First-principles data

| Crystal | Case | Theory | Remark | W-O separation at the saddle point for the dissociating bond [Å] | ν_imag of the transition state (magnitude, slab frozen) [cm⁻¹] | Total net Bader charge of the adsorbed species in the TS geometry [e] | Zero-point energy contribution to the forward activation barrier [eV] |
|---|---|---|---|---|---|---|---|
| dissociation of WO2* into WO* and O* on the Si-terminated (112) surface of tetragonal WSi2 precovered with 16.9 Si/nm² | 1.24 nm² of surface per periodic cell | rev-vdW-DF2 | the layer has a lower arrangement that the search missed; the surface itself rearranges | 2.60 | 88 | -2.38 | -0.01 |